First-principles data

| compound | space group | method | total magnetic moment per atom [Bohr magnetons per atom] |
|---|---|---|---|
| Cu2GaCrO4 | P-3m1 | r2SCAN+U | 0.00 |
| Tl4U3PuO12 | C2/m | r2SCAN+U | 0.00 |
| Y2Hf3Ge4 | P41212 | r2SCAN | 0.03 |
| MnZn3Ga | C2/c | r2SCAN | 0.00 |
| Rb2Sc2USe6 | C2/m | r2SCAN+rVV10 | 0.00 |
| Rb3K3FeBr8 | C2/m | r2SCAN+U+rVV10 | 0.27 |
| Ni9InSi2 | P4/mmm | r2SCAN | 0.11 |
| AgCuMnCl6 | P-31c | r2SCAN+U | 0.33 |